Calculated properties

1. amorphous Hf72Si28 oxynitride with 11% N: r2SCAN (remark: a learned potential made the glass) static dielectric constant 13.852
2. amorphous tantalum silicon titanium oxide (Si/(Ta+Si+Ti) = 0.22, Ti/(Ta+Si+Ti) = 0.07): r2SCAN (remark: a learned potential made the glass) static dielectric constant 14.521
3. amorphous In59Sn23Si18 oxide: r2SCAN (remark: a learned potential made the glass) static dielectric constant 13.378
4. amorphous Zn-doped In2O3 (7 cation % Zn): r2SCAN (remark: a learned potential made the glass) static dielectric constant 15.518
5. amorphous Sn–Se–S (8 at.% Sn, 81 at.% Se and 11 at.% S): r2SCAN (remark: a learned potential made the glass) static dielectric constant 8.318
6. amorphous Ge23Sb12Te56Se9: r2SCAN (remark: a learned potential made the glass) static dielectric constant 27.918
7. amorphous Ge–Sb–Te–Se (29 at.% Ge, 31 at.% Sb, 27 at.% Te and 13 at.% Se): r2SCAN (remark: a learned potential made the glass) static dielectric constant 32.168
8. amorphous Si0.355C0.645:H (38 at.% H, mass density 1.772 g cm⁻³): r2SCAN (remark: a learned potential made the glass) static dielectric constant 5.367
9. amorphous Zn40B37Si23 oxide: r2SCAN (remark: a learned potential made the glass) static dielectric constant 7.080
10. amorphous zinc tin tungsten oxide (Sn/(Zn+Sn+W) = 0.21, W/(Zn+Sn+W) = 0.09): r2SCAN (remark: a learned potential made the glass) static dielectric constant 15.085
11. amorphous aluminum barium oxide (Ba/(Al+Ba) = 0.31): r2SCAN (remark: a learned potential made the glass) static dielectric constant 10.846
12. amorphous silicon strontium oxide (Sr/(Si+Sr) = 0.26): r2SCAN (remark: a learned potential made the glass) static dielectric constant 6.605
13. amorphous Al-B-O (cation ratio Al:B = 77:23): r2SCAN (remark: a learned potential made the glass) static dielectric constant 6.888
14. amorphous tantalum titanium gallium oxide (Ti/(Ta+Ti+Ga) = 0.07, Ga/(Ta+Ti+Ga) = 0.06): r2SCAN (remark: a learned potential made the glass) static dielectric constant 17.039
15. amorphous SiAlBZrON (20.3 at.% Si, 9.2 at.% Al, 6.9 at.% B, 1.9 at.% Zr, 48.1 at.% O and 13.6 at.% N): r2SCAN (remark: a learned potential made the glass) static dielectric constant 6.098
16. amorphous hafnium silicon aluminum oxide (Si/(Hf+Si+Al) = 0.27, Al/(Hf+Si+Al) = 0.06): r2SCAN (remark: a learned potential made the glass) static dielectric constant 14.215
17. amorphous aluminum zirconium magnesium oxide (Zr/(Al+Zr+Mg) = 0.17, Mg/(Al+Zr+Mg) = 0.14): r2SCAN (remark: a learned potential made the glass) static dielectric constant 11.855
18. amorphous silicon phosphorus lithium oxide (P/(Si+P+Li) = 0.26, Li/(Si+P+Li) = 0.23): r2SCAN (remark: a learned potential made the glass) static dielectric constant 4.823
19. amorphous aluminum silicon oxide (Si/(Al+Si) = 0.36): r2SCAN (remark: a learned potential made the glass) static dielectric constant 6.740
20. amorphous Hf50Al29La21 oxynitride with 11% N: r2SCAN (remark: a learned potential made the glass) static dielectric constant 19.057
21. amorphous Si12Ge7Se68S13: r2SCAN (remark: a learned potential made the glass) static dielectric constant 6.391
22. amorphous aluminum boron calcium silicon oxide (B/(Al+B+Ca+Si) = 0.29, Ca/(Al+B+Ca+Si) = 0.17, Si/(Al+B+Ca+Si) = 0.12): r2SCAN (remark: a learned potential made the glass) static dielectric constant 6.953
23. amorphous zirconium tantalum oxide (Ta/(Zr+Ta) = 0.4): r2SCAN (remark: a learned potential made the glass) static dielectric constant 22.316
24. amorphous In-Zn-Ga-O (cation ratio In:Zn:Ga = 59:30:11): r2SCAN (remark: a learned potential made the glass) static dielectric constant 15.199